DFT results

trigonal SrAlSiH [P3m1]; r2SCAN+rVV10; formation enthalpy -0.54 eV/atom
orthorhombic LaRhGe₂ [Cmcm]; r2SCAN+rVV10; volume 20.4 Å^3/atom
Au2ZrAl [Fm-3m], (331) surface; r2SCAN+rVV10; surface energy σ 1.57 J/m2
(101̄4)-oriented rhombohedral Sr₂AgO₂Cl surface [R3̄m]; r2SCAN+rVV10; surface energy σ 0.67 J/m2